## the reaction N2* → 2 N* on Ru(10-15)
harmonic transition-state theory on r²SCAN+rVV10//rev-vdW-DF2 results
remark: the same calculation in rev-vdW-DF2 missed its lab check on barriers
log₁₀ of the forward rate constant k_f (s⁻¹) at 200 °C: 6.8
log₁₀ of the forward rate constant k_f (s⁻¹) at 300 °C: 7.9
log₁₀ of the forward rate constant k_f (s⁻¹) at 400 °C: 8.7
base-10 logarithm of the per-site reverse rate constant in s⁻¹ at 300 °C and unit coverages: -4.1
log10 of the reaction probability per gas-surface collision at 300 °C: 0.0

## 4H-silicon carbide, (P_C + B_C) complex, in its lowest form at each charge
DD-r²SCAN results
remark: not checked against measurements
defect relaxation volume for q = 0: 16.7 Å³
slope of the defect formation energy versus biaxial strain in the (001) plane (tensile positive) for charge state 0: -453 meV/%
minimum ∂E_form/∂ε over orientations, uniaxial tension along [100] with lateral relaxation, charge state 0: -183 meV/%
rate of change of the formation energy with uniaxial-stress tensile strain along [100], q = 0, highest value over orientations: -180 meV/%

## In-Ga-Zn oxide (amorphous, 1:3:6 metal atomic ratio), O atom (bonded to 2 Ga and 1 Zn; 3.86 Å from the defect) at an O vacancy holding one H (charge -1; as H on metal; the missing O was bonded to 2 Ga and 1 Zn; nearest metals Ga at 1.8 Å, Zn at 2.0 Å, Ga at 2.4 Å, Zn at 2.5 Å and Zn at 3.1 Å)
HSE06 on r²SCAN geometries results
remark: such values missed their lab check; a learned potential made the glass; it may ionize in a larger cell; metals trap two of the electrons, and in HSE06 such forms are almost never as stable as charge +1
¹⁷O quadrupole coupling constant (C_Q): 5.77 MHz

## monoclinic zirconia [P21/c], O_i, charge +2, C1 symmetry, local vibrational mode: the only one
RPBE at r²SCAN's lattice results
remark: its lab check passed, but had no case like this; may lie within the host's longitudinal optical band
harmonic frequency: 788 cm-1